Computed values

formula; case; functional; remark; result
gaseous CBr2I⁻; singlet, anion of: dibromoiodomethyl radical; ωB97X-D3(BJ); -; "vibrational wavenumber in the harmonic approximation (mode 1 out of 6, lowest first) 123 1/cm; vibrational wavenumber in the harmonic approximation (mode 2 out of 6, lowest first) 124 1/cm; vibrational wavenumber in the harmonic approximation (mode 3 out of 6, lowest first) 178 1/cm; vibrational wavenumber in the harmonic approximation (mode 4 out of 6, lowest first) 457 1/cm; vibrational wavenumber in the harmonic approximation (mode 5 out of 6, lowest first) 517 1/cm; vibrational wavenumber in the harmonic approximation (mode 6 out of 6, lowest first) 518 1/cm"
slab of Si₀.₅Ge₀.₅(100)-(2×1) with each dimer atom capped by a single H and HF subsequently added at an areal density of 2.4 nm⁻²; recoil ejection of GeH2 from the surface, kick along the outward normal to the group GeH2 as a whole, which has 1 Ge-Si and 1 Ge-Ge bonds to the surface and whose Ge lies 2.98 Å below the highest atom, 1.22 nm² cell at 0 K, one trajectory after a recoil of 5.64 eV; r²SCAN molecular dynamics; -; "atomic-sphere magnetic moment of the GeH₂ group at t = 14.8 fs 0.00 μ_B; atomic-sphere magnetic moment of the GeH₂ group at t = 29.8 fs 0.00 μ_B; atomic-sphere magnetic moment of the GeH₂ group at t = 49.3 fs 0.00 μ_B; atomic-sphere magnetic moment of the GeH₂ group at t = 80.8 fs 0.00 μ_B; atomic-sphere magnetic moment of the GeH₂ group at t = 137.8 fs 0.00 μ_B; atomic-sphere magnetic moment of the GeH₂ group at t = 223.3 fs 0.00 μ_B"
methylated amorphous SiO2 (a model of SiOCH), with 2.8 Si-CH3 and 1.4 OH per nm²; butanoic acid adsorbed, 1.45 nm² cell; transition-state theory on r²SCAN+rVV10; "not checked against measurements; one patch of a glass that a learned potential made; the slab may have a lower form"; "Ea(molecular desorption, 250 °C) in the Arrhenius rate law 0.86 eV; log10 of the prefactor of molecular desorption in s⁻¹ at 250 °C 17.9; log10(k_des/s⁻¹) for molecular desorption at 150 °C 7.7; log10(k_des/s⁻¹) for molecular desorption at 250 °C 9.6; log10(k_des/s⁻¹) for molecular desorption at 350 °C 11.0; log10(k_des/s⁻¹) for molecular desorption at 450 °C 11.9"
Si-O bond cleavage in Si(OH)₃-OH by H₃PO₄ in aqueous solution; with 3 extra explicit water molecules and 1 M etchant, via an associative route; PBE0-D3(BJ)/SMD//B3LYP-D4; "this method missed its lab check; the change with temperature is unreliable"; "base-10 logarithm of the per-bond Eyring rate in s⁻¹ at 80 °C and an etchant concentration of 1 mol L⁻¹ 2.7; base-10 logarithm of the per-bond Eyring rate in s⁻¹ at 160 °C and an etchant concentration of 1 mol L⁻¹ 2.6"
aqueous cleavage of the Si-O bond of Si(OH)2F-OSiH3 (a cluster model of SiO2) by water (helped by acetic acid); with 3 extra explicit water molecules and 1 M etchant, via an associative route; PBE0-D3(BJ)/SMD//B3LYP-D4; this method missed its lab check; "ΔG(separated reactants → reactant complex) at 25 °C 5.7 kJ mol⁻¹; Gibbs free energy change at 25 °C from the separated reactants to transition state 1 (Si-O bond-forming step) 42.1 kJ mol⁻¹; Gibbs free energy of the first intermediate (adduct) relative to the separated reactants at 25 °C 33.4 kJ mol⁻¹; free energy of the second transition state (2 hydrogen transfers) with respect to the isolated reactants at 25 °C 44.8 kJ mol⁻¹; Gibbs energy ΔG of the 2nd intermediate (addition complex) relative to the infinitely separated reactants at 25 °C 46.6 kJ mol⁻¹; G_rel of the 3rd intermediate (adduct, T = 25 °C, zero at isolated reactants) 51.8 kJ mol⁻¹"
Ga vacancy near the interface of Al2O3 on GaN(0001); depth 3.4 Å in GaN, interface 1 = Ga-polar (0001) GaN meeting Al₂O₃, 4 N nearest neighbours; TASK; "one site in one model; a metastable level in HSE06; not converged with the cell's size; the same calculation in HSE06 missed its lab check"; defect transition level (-2/-3) above EV of GaN 1.14 eV
a shorted capacitor of tetragonal (P4mm) BaTiO3 (001) between Fe(001) electrodes; 17 cation planes thick, ending in BaO, bcc Fe strained to fit the film, abrupt single-domain model; r²SCAN+rVV10; "this method missed its lab check; sensitive to the k-mesh; carriers spilled into the film in r2SCAN+rVV10, so barriers and fields reflect a pinned band edge, not the interface; includes any change in the interface's bonding"; "ferroelectric modulation of the electron barrier height (polarisation away from minus towards the electrode) -0.03 eV; change in electron barrier height on polarisation reversal (away from the electrode minus towards it, rescaled to a thick film) -0.04 eV; effective screening length λ -0.005 Å"
gaseous ScH2; name: scandium dihydride; ωB97M-V//ωB97X-D3(BJ); "not checked against measurements; a ground state's spin is unsure"; adiabatic ionization energy (AIE) 6.69 eV